Calculations on Mn2GaAl2 (space group P4/m) with DFT (PBE) yield an average volume per atom of 13.7 A^3/atom.
With DFT (r2SCAN), we obtain for ThSbTe (space group P4/nmm) a ΔE_f of -1.22 eV/atom.
Calculations on lonsdaleite (C) (space group P63/mmc) (at 4 GPa) with GW (G0W0 from PBEsol) yield a calculated band gap E_g of 4.44 eV. When C (diamond, Fd-3m) at ambient pressure is measured, the band gap is 5.4 eV (300 K).
Calculations on ordered Ta0.5Nb0.5P (space group Imm2) (-2.4% biaxial strain parallel to (010)) with DFT-LDA yield a calculated band gap E_g of 0.00 eV.